Calculated properties

We ran DFT-r2SCAN on Bi5SbO8S in P1 and found that its heat of formation is -1.19 eV/atom.
We ran PET-OMat-S (machine-learned potential) on AsPdY in P-6m2 and found that its heat of formation is -1.15 eV/atom.
When NiZnAl in P42/mmc is calculated with DFT-HSE06, the lowest zone-center optical phonon frequency (negative if imaginary) is 87.52 cm-1.
When NbRu3TaW in P4mm is calculated with DFT-PBEsol, the calculated energy band gap is 0.00 eV.
When CoNiZr4 in I422 is calculated with MACE-MPA-0 (machine-learned potential), the lowest zone-center optical phonon frequency (negative if imaginary) is 87.18 cm-1.
When AgCuGeHgS4 in I-4 is calculated with DFT-r2SCAN, the heat of formation is -0.35 eV/atom.
When CoIr3Sb4Se4 in R3 is calculated with DFT-PBEsol, the θ_D from the mean sound velocity is 354.6 K.
When MoO5W in Amm2 is calculated with DFT-HSE06, the electronic density of states near the Fermi level (within about 0.2 eV) is 0.232 states/eV per atom, the VRH shear modulus G is 96.42 GPa, the E_Hill is 255.8 GPa, the Poisson's ratio (Voigt–Reuss–Hill average) is 0.327, the polycrystalline P-wave velocity is 7.538 km s⁻¹ and the speed of sound (shear waves, polycrystal) is 3.824 km s⁻¹.
When CaNiOS in Cmc21 is calculated with DFT-HSE06 (remark: doubtful: it relaxed to a cell whose proportions differ from the given one's by over 8%), the heat of formation is -1.49 eV/atom.
When AuZn4Zr in P6/mmm ((11-20) plane strained biaxially by +0.8%) is calculated with DFT-r2SCAN, the calculated energy band gap is 0.00 eV.
When wurtzite BeO in P63mc (+1% uniaxial strain along [11-20]) is calculated with DFT-r2SCAN, the unit-cell edge length a is 2.696 Å, the unit-cell edge length c is 4.370 Å, the density ρ is 3.001 g/cm³, the average nearest-neighbour interatomic distance is 1.645 Å, the minimum distance from Be to its nearest neighbors is 1.645 Å and the distance from beryllium to the furthest atom in its first coordination sphere is 1.653 Å. Experimentally, unstrained BeO (wurtzite, P63mc) has a = 2.69, c = 4.39 Å (293 K) and a density of 3.01 g/cm³ (X-ray density).
When BrFr6IO2 in P-6m2 is calculated with PET-MAD-S 1.6+D3(BJ) (machine-learned potential), the VRH shear modulus G is 3.56 GPa, the E_Hill is 9.53 GPa, the maximum zone-centre vibrational frequency of the computational cell is 332.4 cm-1, the mixing energy relative to Fr3OI and Fr3OBr in the P63/mmc structure is 1.333 meV atom⁻¹, the Poisson's ratio (Voigt–Reuss–Hill average) is 0.338 and the polycrystalline P-wave velocity is 1.516 km s⁻¹.